When a (31-2)-oriented AsSe2 surface in C2/m, #12 is calculated with r2SCAN+D4, the E_surf is 0.2 J/m².

When the (109) surface of La3Ni4P4O2 in I4/mmm (no spin) is calculated with PBEsol (remark: perhaps lowered by a distortion), the E_surf is 1.3 J/m².

When the (01-12) surface of Pd20Sb7 in R-3 is calculated with r2SCAN+rVV10, the E_surf is 1.5 J/m².

When a (011)-oriented GaCu2La2 surface in Immm, #71 is calculated with r2SCAN, the E_surf is 0.9 J/m².